First-principles data

BaAu2AgZn2 (space group P-3m1) by MACE-MPA-0 (machine-learned potential) -> Hill shear modulus 20.10 GPa, E_VRH 53.07 GPa, stiffness matrix element C11 93.28 GPa, stiffness matrix element C12 49.56 GPa, stiffness matrix element C13 31.36 GPa, stiffness matrix element C33 55.53 GPa
PtAl3 (space group R-3m) by HSE12s -> V/N 16 Å³/atom
Ga2STe2 (space group I4_1md) by MS-PBEl -> V/N 35 Å³/atom
NbRuRhAl (space group I-4m2) by SevenNet-l3i5 (machine-learned potential) -> Hill shear modulus 49.29 GPa, E_VRH 137.8 GPa, stiffness matrix element C11 300.7 GPa, stiffness matrix element C12 147.0 GPa, stiffness matrix element C13 218.2 GPa, stiffness matrix element C33 254.1 GPa
diamond (carbon), +2.4% uniaxial deformation along [111] by r²SCAN -> strain energy Es 11.56 meV per atom, uniaxial stress (tension positive) 27.13 GPa
K2AcScSe4 (space group P2/m) by PBEsol (remark: doubtful) -> electron effective mass 0.67 m0
Sr2TeI2 (space group P-3m1), +2% isotropic strain within the (0001) plane by r²SCAN+D3(BJ) (remark: without LO-TO splitting) -> highest phonon wavenumber at q = 0 (without LO–TO splitting) 147 cm-1
NaLi3Sr2Se4 (space group Cm) by PET-MAD-S 1.6 (machine-learned potential) -> B0 37 GPa